When MgSc$_5$ [R$\bar{3}$m] is calculated with DFT-r2SCAN, the formation energy is 0.04 eV per atom. When Ba$_4$LiAsSe$_3$ [P6$_3$/mmc] is calculated with mBJ, the computed minimum direct gap minus fundamental gap with the modified Becke–Johnson potential is 0.29 eV.